When silica (space group P2_12_12_1) is calculated with GGA-PBEsol, the lowest optical phonon frequency at Γ (imaginary shown as negative) is 27.47 cm-1, the average high-frequency dielectric constant is 2.255 and the directionally averaged long-wavelength refractive index is 1.502. In the lab, SiO2 (amorphous) shows an electronic permittivity of 2.13. In the lab, SiO2 (amorphous, fused quartz) shows a refractive index of 1.46 (visible).
When Zn2Ta (space group Cmmm) is calculated with GGA-PBEsol, the longest Ta–X distance (X = first-shell neighbor) is 2.831 Å.
We ran BLYP on ZrCaP2 (space group R-3m) and found that its elastic modulus C33 is 130.7 GPa, its elastic modulus C44 is 56.68 GPa, its Poisson's ratio (Hill) is 0.221, its v_L (polycrystal) is 6.299 km s⁻¹, its transverse wave speed c_T in a polycrystalline solid is 3.769 km s⁻¹ and its θ_D^el is 441.4 K.
We ran PET-OMat-S (machine-learned potential) on Co3Ni2Si10 (space group R-3m) (-3% uniaxial strain along [1-100]) and found that its cell volume per atom is 12.8 Å³/atom.
When indium monoselenide (space group Pnnm) (constrained to the InS lattice) is calculated with GGA-PBEsol, the K_0 is 63 GPa. As measured, unstrained InSe (phase not stated) has a bulk modulus of 24 GPa.
When WMo3 (space group P2/m) (+1.5% biaxial strain in the (001) plane) is calculated with BLYP, the density of states within about 0.2 eV of the Fermi energy is 0.623 states/eV per atom.
We ran GGA-PBEsol on CuPt-type In0.5Ga0.5As and found that its formation energy is -0.23 eV per atom.
We ran HSE06 on ilmenite-type manganese metagermanate (at a pressure of 10 GPa) and found that its computed energy band gap is 3.76 eV.